HSE06-D3(BJ)//r2SCAN+rVV10 gives the reaction O-Co(iPr-amd)* + N2H4 → O-Co(NHNH2)* + HiPr-amd (co-reactant's ligand exchange; following O-H* + Co(iPr-amd)2 → O-Co(iPr-amd)* + HiPr-amd; the grafted Co is bonded to one O and one OH of the surface; iPr-amd = N,N'-diisopropylacetamidinato) on alpha-cristobalite SiO2 (101) surface, single silanol coverage 4.9 /nm² (1.63 nm² cell) (remark: r2SCAN+rVV10 missed its lab check on barriers; the reference surface isn't in its lowest form; the reference surface relaxed to a lower form) an activation barrier (from the adsorbed state) of 0.44 eV, a transition-state energy (relative to the separated reactants) of -0.85 eV, a reverse barrier (from the adsorbed products) of 0.23 eV and an overall barrier (largest rise from any state to a later one, desorption included) of 1.96 eV.